| formula | case | functional | remark | minimum one-hop energy barrier, proton to another O atom, q = +1 [eV] |
|---|---|---|---|---|
| interstitial hydrogen in low-density amorphous InGaZnO<sub>4</sub> (4.75 g/cm³) | site average | r2SCAN meta-GGA | a learned potential made the glass; not checked against measurements | 0.74 |